First-principles data

According to HSE06 on r²SCAN geometries, the metal atom (of those within 4 Å) whose 1s level changes most at interstitial H (charge +1) in amorphous InGaZnO4 (remark: such values missed their lab check; a learned potential made the glass; some sites aren't minima in HSE06; some sites include a lasting rearrangement of the glass) has a size of the quadrupole coupling C_Q of ⁶⁷Zn (mean over 25 sites where that is Zn) of 23.7 MHz, a size of the quadrupole coupling C_Q of ⁶⁷Zn (lowest of 25 sites where that is Zn) of 8.7 MHz, a size of the quadrupole coupling C_Q of ⁶⁷Zn (highest of 25 sites where that is Zn) of 43.0 MHz, a scatter (1σ) of the size of the quadrupole coupling C_Q of ⁶⁷Zn (over 25 sites where that is Zn) of 8.3 MHz, a size of the quadrupole coupling C_Q of ⁶⁷Zn (mean over the 16 sites where it's bonded to 4 O) of 26.9 MHz and a size of the quadrupole coupling C_Q of ⁶⁷Zn (mean over the 8 sites where it's bonded to 5 O) of 15.9 MHz.